Simulation summary

Compound  System  Theory  Remark  C_Q (e²qQ/h) of ¹⁷O [MHz]
amorphous form of InGaZnO<sub>4</sub>  O atom (bonded to 2 In and 1 Ga at 1.93 to 2.18 Å), quenched, defect-free, sample ID 7  r2SCAN with semicore states  such values missed their lab check; a learned potential made the glass  4.33